First-principles data

compound	functional	interface energy [J m-2]
AlSb (001) contacted by Li	DFT-r2SCAN	-2.10
AlGaAs2 (001) contacted by RuAl	DFT-r2SCAN	1.05
CdS (0001) contacted by AuGa2	DFT-r2SCAN	0.363
In2AsP (001) contacted by Bi	DFT-r2SCAN	0.521
InGaP2 (001) contacted by TiN	DFT-r2SCAN	1.56
Ga2AsSb (001) contacted by Cr	DFT-r2SCAN	1.61
CdSe (0001) contacted by Ru	DFT-r2SCAN	1.53
Si (110) contacted by Lu3Si5	DFT-r2SCAN	0.787
CdS (0001) contacted by CoSi	DFT-r2SCAN	1.70
YAs on CdZnTe2(110)	DFT-r2SCAN	0.707
Pt2Si on Ge(110)	DFT-r2SCAN	0.668
Mo on AlAs(001)	DFT-r2SCAN	1.65